First-principles data

r2SCAN+U shifted to the HSE06 gap gives FeAsO4 (iron(III) arsenate) in No. 152 an absorption threshold for vertical transitions at α = 1 μm⁻¹ of 4.49 eV, a theoretical E_onset − E_g of 0.04 eV, an absorption threshold for vertical transitions at α = 10 μm⁻¹ of 4.74 eV, a direct optical absorption coefficient α at λ = 589 nm of 0.00 per μm and a limiting efficiency of a 0.5-micrometre-thick solar cell based on the direct absorption spectrum of 0.0 %. r2SCAN shifted to the HSE06 gap with spin–orbit coupling gives zavaritskite (bismuthyl fluoride) in No. 129 an absorption threshold for vertical transitions at α = 1 μm⁻¹ of 4.57 eV, a theoretical E_onset − E_g of 0.53 eV, an absorption threshold for vertical transitions at α = 10 μm⁻¹ of 5.12 eV, a direct optical absorption coefficient α at λ = 589 nm of 0.00 per μm and a limiting efficiency of a 0.5-micrometre-thick solar cell based on the direct absorption spectrum of 0.0 %. r2SCAN+rVV10 shifted to the HSE06 gap predicts that C18H17ClFNOS in No. 4 has an absorption threshold for vertical transitions at α = 1 μm⁻¹ of 3.90 eV, a theoretical E_onset − E_g of 0.03 eV, an absorption threshold for vertical transitions at α = 10 μm⁻¹ of 4.03 eV, a direct optical absorption coefficient α at λ = 589 nm of 0.00 per μm and a limiting efficiency of a 0.5-micrometre-thick solar cell based on the direct absorption spectrum of 0.1 %. r2SCAN+U shifted to the HSE06 gap predicts that Cs2Mn(AsO4)(CO3) in No. 11 has an absorption threshold for vertical transitions at α = 1 μm⁻¹ of 3.62 eV, a theoretical E_onset − E_g of 0.10 eV, an absorption threshold for vertical transitions at α = 10 μm⁻¹ of 4.01 eV, a direct optical absorption coefficient α at λ = 589 nm of 0.00 per μm and a limiting efficiency of a 0.5-micrometre-thick solar cell based on the direct absorption spectrum of 0.8 %. r2SCAN shifted to the HSE06 gap predicts that Li2O (dilithium oxide) in No. 136 has an absorption threshold for vertical transitions at α = 1 μm⁻¹ of 5.40 eV, a theoretical E_onset − E_g of 0.19 eV, an absorption threshold for vertical transitions at α = 10 μm⁻¹ of 5.96 eV, a direct optical absorption coefficient α at λ = 589 nm of 0.00 per μm and a limiting efficiency of a 0.5-micrometre-thick solar cell based on the direct absorption spectrum of 0.0 %. r2SCAN+U shifted to the HSE06 gap gives MgCoGeO4 in No. 74 an absorption threshold for vertical transitions at α = 1 μm⁻¹ of 4.29 eV, a theoretical E_onset − E_g of 1.10 eV, an absorption threshold for vertical transitions at α = 10 μm⁻¹ of 5.52 eV, a direct optical absorption coefficient α at λ = 589 nm of 0.00 per μm and a limiting efficiency of a 0.5-micrometre-thick solar cell based on the direct absorption spectrum of 0.2 %. r2SCAN+rVV10 shifted to the HSE06 gap predicts that ZnHSe in No. 12 has an absorption threshold for vertical transitions at α = 1 μm⁻¹ of 3.50 eV, a theoretical E_onset − E_g of 0.47 eV, an absorption threshold for vertical transitions at α = 10 μm⁻¹ of 3.73 eV, a direct optical absorption coefficient α at λ = 589 nm of 0.00 per μm and a limiting efficiency of a 0.5-micrometre-thick solar cell based on the direct absorption spectrum of 1.3 %. r2SCAN+rVV10 shifted to the HSE06 gap predicts that TbErI6 in No. 5 (remark: 4f levels left out) has an absorption threshold for vertical transitions at α = 1 μm⁻¹ of 3.98 eV, a theoretical E_onset − E_g of 0.43 eV, an absorption threshold for vertical transitions at α = 10 μm⁻¹ of 4.15 eV, a direct optical absorption coefficient α at λ = 589 nm of 0.00 per μm and a limiting efficiency of a 0.5-micrometre-thick solar cell based on the direct absorption spectrum of 0.1 %.